Simulation summary

## the reaction CH2OH* → CH2* + OH* on Cu(111)
optB88-vdW//rev-vdW-DF2 results
remark: not checked against measurements
reaction energy for separately adsorbed reactants and products: -0.13 eV

## hydroxylated monoclinic ZrO2(-111) (4.5 bridging OH per nm²) with adsorbed WF6, coverage 0.75 per nm², intact
rev-vdW-DF2//r2SCAN+rVV10 results
remark: not checked against measurements; a bond of the surface opens
E_ads (negative for stable adsorption): -2.19 eV

## aqueous cleavage of the Si-O bond of SiF3-OB(OH)3⁻ (a cluster model of borosilicate glass) by HF with H3O⁺, 3 further explicit waters, etchant at 1 mol/L, its parts already together, associative path
PBE0-D3(BJ)/SMD//B3LYP-D4 results
remark: this method missed its lab check
relative Gibbs energy of the pre-reactive complex (25 °C, separated reactants as zero): -23.2 kJ mol⁻¹
Gibbs free energy difference ΔG at 25 °C of transition state 1 (Si-F formation accompanied by H transfer) with respect to the sum of the isolated reactants: 1.4 kJ mol⁻¹
free-energy difference at 25 °C (first intermediate, an adduct, minus separated reactants): -37.0 kJ mol⁻¹
Gibbs free energy of the second intermediate (adduct) relative to the separated reactants at 25 °C: -24.0 kJ mol⁻¹
free-energy change at 25 °C on going from the isolated reactants to the third transition state (formation of the Si-O bond): -4.5 kJ mol⁻¹
Int3 adduct free energy vs. free reactants (25 °C): -34.0 kJ mol⁻¹

## WI4 on Si-terminated tetragonal WSi2(112)
RPBE//rev-vdW-DF2 results
remark: the same calculation in rev-vdW-DF2 missed its lab check on binding energies; the surface itself rearranges; some starts fell apart, so it may be short-lived
harmonic free energy of adsorption at 10 Pa and 200 °C: -0.48 eV
harmonic free energy of adsorption at 10 Pa and 300 °C: -0.19 eV
harmonic free energy of adsorption at 10 Pa and 400 °C: 0.10 eV

## non-crystalline TiO2 with 4.1 surface OH groups per square nanometer, reaction C2H5O* + H2 → EtOH + H* at a full inhibitor layer of ethanol (bound by EtOH + OH* → C2H5O* + H2O; 4.1 per nm²), 1.46 nm² cell, gas at 10 Pa
transition-state theory on optB88-vdW//r2SCAN+rVV10 results
remark: r2SCAN+rVV10 missed its lab check on layers' densities and losses; one patch of a glass that a learned potential made; the loss may only thin the layer
log₁₀ of the net reaction rate per surface site (s⁻¹) at 150 °C, side reactions ignored: -14.7
log₁₀ of the net reaction rate per surface site (s⁻¹) at 250 °C, side reactions ignored: -11.4
log₁₀ of the net reaction rate per surface site (s⁻¹) at 350 °C, side reactions ignored: -9.2
log₁₀ of the net reaction rate per surface site (s⁻¹) at 450 °C, side reactions ignored: -7.6

## gas-phase dissociative electron attachment e⁻ + ZnEt(NEtMe) → Zn(NEtMe) + C2H5⁻
ωB97M-V//ωB97X-D3(BJ) results
remark: not checked against measurements
thermodynamic energy threshold E_thr at 0 K: 3.26 eV

## bare (-111) surface of monoclinic HfO2, reaction Hf(CH3COO)* + CH3COOH(g) → Hf(CH3COO)2* + H* (on O) at a top Hf atom (originally bonded to 6 O), 1.31 nm² cell
rev-vdW-DF2//r2SCAN+rVV10 results
remark: not checked against measurements; a state may be metastable
reaction energy of the ligand's uptake: -1.85 eV

## mono-H-terminated Si(111), one H per top-layer Si, etch step (*Si)GeH(OH)2 + HF(g) → *SiH + GeHF(OH)2(g) (HF breaking the last Ge-Si back bond), 1.15 nm² cell
transition-state theory on RPBE//r2SCAN+rVV10 results
remark: r2SCAN+rVV10 missed its lab check on barriers
log10 r (r in s⁻¹ per free site) from the gas phase at 1 Torr, 25 °C: -24.5
log10 r (r in s⁻¹ per free site) from the gas phase at 1 Torr, 250 °C: -13.0
log10 r (r in s⁻¹ per free site) from the gas phase at 1 Torr, 600 °C: -6.7
log10(k/s⁻¹) from the adsorbed state at 25 °C: -17.6
log10(k/s⁻¹) from the adsorbed state at 250 °C: -4.6

## monoclinic Hf0.5Zr0.5O2, space group P21/c, doped with gadolinium (12.5% of cation sites) and containing 3.12% compensating oxygen vacancies, clamped to the polar phase's (111) plane at +2% biaxial strain, in its own lowest orientation, one quasi-random Hf14Zr14Gd4O62 cell
DFT (PBEsol) results
remark: not checked against measurements
⟨ε^S⟩, static relative permittivity: 20.3
zero-frequency out-of-plane permittivity, strain-clamped, with long axis roughly 55° and twofold axis roughly 55° from the film normal and the normal in the obtuse monoclinic angle: 20.6
average high-frequency dielectric constant ε∞: 5.13
lowest principal low-frequency permittivity at constant strain, electronic plus ionic: 17.5
intermediate principal low-frequency dielectric constant at constant strain, ionic plus electronic: 21.0
largest eigenvalue of the static dielectric tensor at fixed strain: 22.4

## product complex of the gas-phase protolysis RuCp2 + HCl → RuCpCl + CpH, singlet
ωB97M-V//ωB97X-D3(BJ) results
remark: not checked against measurements
enthalpy minus the summed enthalpies of the isolated reactants, all at 298 K: 55.8 kJ mol⁻¹

## bare amorphous InGaZnO4, O atom (bonded to C and Si; O-C 1.41 Å, O-Si 1.69 Å) of intact adsorbed Si(OEt)4, coverage 0.86 per nm²
PBEsol ΔSCF on r2SCAN+rVV10 geometries results
remark: its lab check passed, but had no case like this; one small patch, and a learned potential made the glass; at best metastable, as a reacted form is lower
BE(O 1s) relative to E_vac of the surface prior to adsorption (single-line experimental calibration): 537.11 eV
O 1s BE shift from the substrate signal: 1.03 eV

## monolayer MoS2, with one top S in 16 missing, etch step HF(g) → F (on 1 Mo) + H (on 2 Mo) (HF splitting its H-F bond, starting over Mo and S), 1.40 nm² cell
r2SCAN+rVV10 results
remark: not checked against measurements
activation energy from the adsorbed state: 0.50 eV
TS energy relative to isolated reactants: 0.27 eV
Ea,rev: 0.41 eV